Compound, Symmetry, Method, Result
CuMg14AlO16, Pmmm, r²SCAN shifted to the HSE06 gap, optical absorption edge at 1 μm⁻¹ (direct transitions only) 4.38 eV; calculated offset of the absorption onset above the band gap 1.73 eV; optical absorption edge at 10 μm⁻¹ (direct transitions only) 7.10 eV; direct absorption coefficient at 589 nm 0.00 per μm; ideal PCE at 0.5 μm absorber thickness (direct transitions only) 0.0 %
ScZr2Mn9, C2, DFT (r2SCAN), NN Mn–Mn separation 2.51 angstrom; Zr–Mn nearest-neighbor distance 2.93 angstrom; Sc–Mn nearest-neighbor distance 2.95 angstrom
ZrNbAl6, P4/mmm, DFT (r2SCAN), perceptual lightness L* 76; redness (a*) -2; yellowness (b*) -3; chroma (C*_ab) 4
CaHfIrO6, P-31c, DFT (r2SCAN), Ir–O nearest-neighbor distance 1.93 angstrom; Hf–O nearest-neighbor distance 2.08 angstrom; Ca–O nearest-neighbor distance 2.38 angstrom
WMnIr6, P4/mmm, DFT (r2SCAN), average Bader charge of W 1.39 e; average Bader charge of Mn 1.04 e; average Bader charge of Ir -0.41 e
Ti2I3Cl, Pmn2_1, r²SCAN+U+rVV10, volume per atom 32 Å³ per atom
C10H18CdN4O8, C2/m, r²SCAN+rVV10, Pugh's ratio B/G 2.85; speed of sound (longitudinal) 4.24 km s⁻¹; transverse elastic wave velocity v_t 2.07 km s⁻¹; Debye-averaged speed of sound 2.33 km s⁻¹; T_D 336 K; glass limit of κ_lat 1.1 W/m-K
RbK3Cu2P2, Pm, r²SCAN+rVV10, Cu quadrupolar coupling constant C_Q (absolute value) 54.5 MHz; highest zero-field quadrupole resonance frequency of the Cu nuclei 27.3 MHz
La2Pt4GaP3, P-4m2, DFT (r2SCAN), Pt–P nearest-neighbor distance 2.39 angstrom; Pt–Ga nearest-neighbor distance 2.49 angstrom; La–P nearest-neighbor distance 3.25 angstrom
RbLiCoI4, P2_1/m, r²SCAN+U+rVV10, calculated minimum direct energy gap 2.06 eV; calculated band gap with SOC 1.94 eV
YRuIrB2, I-4m2, DFT (r2SCAN), E_form -0.7 eV per atom
C8H9ClN4O, P-1, r²SCAN+rVV10, calculated energy gap 3.6 eV
Y4C2Se, R-3m, r²SCAN+rVV10, Y–C nearest-neighbor distance 2.48 angstrom; Y–Se nearest-neighbor distance 2.88 angstrom
V4MnFe3, P4/mmm, DFT (r2SCAN), reflectivity (450 nm) 51 %; reflectivity (550 nm) 47 %; reflectivity (633 nm) 48 %; reflectivity (650 nm) 48 %
Na2MnNpSe4, P2/m, DFT (r2SCAN), "Mn 3d orbital occupancy per atom 5.3; manganese 3d band centre (filled states only, valence band top at zero) -2.89 eV; Np 6d orbital occupancy per atom 2.3; Np 5f orbital occupancy per atom 4.0; neptunium 5f band centre (filled states only, valence band top at zero) -1.20 eV; Se 4p orbital occupancy per atom 4.8"
YNi2Zn4, P42/mnm, DFT (r2SCAN), width of the energy range where the principal components of Re ε differ in sign 0.00 eV; avg. Im ε_inter for λ from 800 to 2500 nm 41